Q: What does r2SCAN+rVV10 give for orthorhombic K2ReF8 (potassium octafluororhenate(VI)) (No. 62) (remark: the magnetic order is undecided)?
A: The maximum atomic magnetic moment μ_max is 0.48 Bohr magnetons, the magnetic polarization J is 0.08 T and the min(E_non-FM) − EFM is 0.0 meV per magnetic atom.

Q: What does r2SCAN+rVV10 give for monoclinic FeSb3O7 (No. 4)?
A: The maximum atomic magnetic moment μ_max is 3.78 Bohr magnetons, the magnetic polarization J is 0.00 T and the min(E_non-FM) − EFM is -52 meV per magnetic atom.

Task: estimate the r2SCAN result for rhombohedral Mn3TeO6 (manganese orthotellurate) (No. 148).
Answer: maximum atomic magnetic moment μ_max 4.12 Bohr magnetons, magnetic polarization J 0.00 T and min(E_non-FM) − EFM -29 meV per magnetic atom

Task: estimate the r2SCAN result for triclinic Ba24TiMo7O48 (No. 1) (remark: the magnetic order is undecided).
Answer: maximum atomic magnetic moment μ_max 0.73 Bohr magnetons, magnetic polarization J 0.02 T and min(E_non-FM) − EFM 0.0 meV per magnetic atom

Task: estimate the r2SCANh result for triclinic Na32Mn7HfO32 (No. 1).
Answer: maximum atomic magnetic moment μ_max 2.32 Bohr magnetons, magnetic polarization J 0.25 T and min(E_non-FM) − EFM 0.0 meV per magnetic atom

Q: What does r2SCAN give for tetragonal Rh2VSn (No. 139)?
A: The maximum atomic magnetic moment μ_max is 1.80 Bohr magnetons, the magnetic polarization J is 0.00 T, the unsigned degree of spin polarisation at EF is 0.00 % and the min(E_non-FM) − EFM is -7 meV per magnetic atom.

Task: estimate the r2SCAN result for orthorhombic ThFeAl4 (No. 63).
Answer: maximum atomic magnetic moment μ_max 1.69 Bohr magnetons, magnetic polarization J 0.00 T, unsigned degree of spin polarisation at EF 0.00 % and min(E_non-FM) − EFM -39 meV per magnetic atom

Task: estimate the r2SCAN+U result for triclinic Na32Mn7SnO32 (No. 1) (remark: the magnetic order is undecided).
Answer: maximum atomic magnetic moment μ_max 2.39 Bohr magnetons, magnetic polarization J 0.25 T and min(E_non-FM) − EFM 0.0 meV per magnetic atom

Q: What does r2SCAN+rVV10 give for monoclinic La3FeBr3 (No. 11)?
A: The maximum atomic magnetic moment μ_max is 0.80 Bohr magnetons, the magnetic polarization J is 0.00 T and the min(E_non-FM) − EFM is -45 meV per magnetic atom.

Task: estimate the r2SCAN result for monoclinic Li3Fe2CrO6 (No. 12).
Answer: maximum atomic magnetic moment μ_max 3.90 Bohr magnetons, magnetic polarization J 0.00 T and min(E_non-FM) − EFM -60 meV per magnetic atom

Q: What does r2SCAN+rVV10 give for Pr2UN3 (C2/m) (remark: 4f moments left out)?
A: The maximum atomic magnetic moment μ_max is 0.91 Bohr magnetons, the magnetic polarization J is 0.00 T, the unsigned degree of spin polarisation at EF is 0.00 % and the min(E_non-FM) − EFM is -25 meV per magnetic atom.

Task: estimate the r2SCAN+rVV10 result for MnGe2I6 (P-31m).
Answer: maximum atomic magnetic moment μ_max 4.54 Bohr magnetons, magnetic polarization J 0.00 T and min(E_non-FM) − EFM -1 meV per magnetic atom

Task: estimate the r2SCAN result for monoclinic CdPuO4 (No. 12) (remark: the magnetic order is undecided).
Answer: maximum atomic magnetic moment μ_max 1.95 Bohr magnetons, magnetic polarization J 0.31 T and min(E_non-FM) − EFM 0.0 meV per magnetic atom

Task: estimate the r2SCAN result for orthorhombic Fe3Pd13 (No. 38).
Answer: maximum atomic magnetic moment μ_max 3.56 Bohr magnetons, magnetic polarization J 0.72 T, unsigned degree of spin polarisation at EF 61 % and min(E_non-FM) − EFM 58 meV per magnetic atom

Task: estimate the r2SCAN+rVV10 result for orthorhombic Y4CuTe3 (No. 65).
Answer: maximum atomic magnetic moment μ_max 0.04 Bohr magnetons, magnetic polarization J 0.02 T and unsigned degree of spin polarisation at EF 16 %

Task: estimate the r2SCANh result for monoclinic BaFeTeO6 (No. 5) (remark: the magnetic order is undecided).
Answer: maximum atomic magnetic moment μ_max 3.25 Bohr magnetons, magnetic polarization J 0.00 T and min(E_non-FM) − EFM -1 meV per magnetic atom

Q: What does r2SCAN give for cubic Co21B6Sb2 (No. 225)?
A: The maximum atomic magnetic moment μ_max is 2.11 Bohr magnetons, the magnetic polarization J is 1.00 T, the unsigned degree of spin polarisation at EF is 40 % and the min(E_non-FM) − EFM is 24 meV per magnetic atom.

Task: estimate the PBEsol result for cubic Ni7Si (No. 225).
Answer: maximum atomic magnetic moment μ_max 0.54 Bohr magnetons, magnetic polarization J 0.34 T, unsigned degree of spin polarisation at EF 73 % and min(E_non-FM) − EFM 10 meV per magnetic atom

Task: estimate the r2SCAN result for triclinic IrZn16Sn15As24N8 (No. 1) (remark: the magnetic order is undecided).
Answer: maximum atomic magnetic moment μ_max 0.14 Bohr magnetons, magnetic polarization J 0.01 T and unsigned degree of spin polarisation at EF 15 %

Q: What does r2SCAN+rVV10 give for Y7Te2 (Pnma) (remark: the magnetic order is undecided)?
A: The maximum atomic magnetic moment μ_max is 0.31 Bohr magnetons, the magnetic polarization J is 0.03 T and the unsigned degree of spin polarisation at EF is 3 %.

Task: estimate the HSE06 result for Bi8In3Nb4PO28 (P2/m).
Answer: maximum atomic magnetic moment μ_max 0.27 Bohr magnetons and magnetic polarization J 0.04 T

Task: estimate the r2SCAN result for NbCoB2 (Pnma).
Answer: maximum atomic magnetic moment μ_max 1.12 Bohr magnetons, magnetic polarization J 0.00 T, unsigned degree of spin polarisation at EF 0.00 % and min(E_non-FM) − EFM -18 meV per magnetic atom

Q: What does r2SCAN give for ScFe10Si2 (Immm)?
A: The maximum atomic magnetic moment μ_max is 2.81 Bohr magnetons, the magnetic polarization J is 1.69 T, the unsigned degree of spin polarisation at EF is 16 % and the min(E_non-FM) − EFM is 155 meV per magnetic atom.

Task: estimate the r2SCAN+rVV10 result for orthorhombic Pb31CrSe32 (No. 42) (remark: the magnetic order is undecided).
Answer: maximum atomic magnetic moment μ_max 3.63 Bohr magnetons, magnetic polarization J 0.03 T and min(E_non-FM) − EFM 0.0 meV per magnetic atom

Task: estimate the r2SCAN result for rhombohedral Er3Mn2Co7 (No. 166) (remark: 4f moments left out).
Answer: maximum atomic magnetic moment μ_max 3.35 Bohr magnetons, magnetic polarization J 1.02 T, unsigned degree of spin polarisation at EF 56 % and min(E_non-FM) − EFM 63 meV per magnetic atom

Task: estimate the r2SCAN result for tetragonal Fe4CoSi (No. 123).
Answer: maximum atomic magnetic moment μ_max 2.94 Bohr magnetons, magnetic polarization J 0.00 T, unsigned degree of spin polarisation at EF 0.00 % and min(E_non-FM) − EFM -14 meV per magnetic atom

Q: What does r2SCAN+rVV10 give for hexagonal La10Sn3Bi3 (No. 189)?
A: The maximum atomic magnetic moment μ_max is 0.42 Bohr magnetons, the magnetic polarization J is 0.13 T, the unsigned degree of spin polarisation at EF is 7 % and the min(E_non-FM) − EFM is 28 meV per magnetic atom.

Q: What does r2SCAN+rVV10 give for monoclinic InIrO4 (No. 13)?
A: The maximum atomic magnetic moment μ_max is 0.69 Bohr magnetons, the magnetic polarization J is 0.00 T, the unsigned degree of spin polarisation at EF is 0.00 % and the min(E_non-FM) − EFM is -18 meV per magnetic atom.

Q: What does r2SCAN give for orthorhombic MnFe14Al (No. 65)?
A: The maximum atomic magnetic moment μ_max is 3.13 Bohr magnetons, the magnetic polarization J is 2.40 T, the unsigned degree of spin polarisation at EF is 53 % and the min(E_non-FM) − EFM is 12 meV per magnetic atom.

Q: What does HSE06 give for monoclinic ZnNiSi2O6 (No. 15) (remark: the magnetic order is undecided)?
A: The maximum atomic magnetic moment μ_max is 1.73 Bohr magnetons, the magnetic polarization J is 0.00 T and the min(E_non-FM) − EFM is -1 meV per magnetic atom.

In the lab, NpRhGa5 (P4/mmm) shows an ordered moment of 0.6 μB (single crystal, for Np, along [110], just below the first-order transition TN2, neutron diffraction).
Q: What does r2SCAN give for tetragonal NpRhGa5 (No. 123)?
A: The maximum atomic magnetic moment μ_max is 3.47 Bohr magnetons, the magnetic polarization J is 0.00 T, the unsigned degree of spin polarisation at EF is 0.00 % and the min(E_non-FM) − EFM is -71 meV per magnetic atom.

Task: estimate the r2SCAN result for Tm6Fe2Tl (Immm) (remark: 4f moments left out).
Answer: maximum atomic magnetic moment μ_max 2.29 Bohr magnetons, magnetic polarization J 0.12 T, unsigned degree of spin polarisation at EF 13 % and min(E_non-FM) − EFM 9 meV per magnetic atom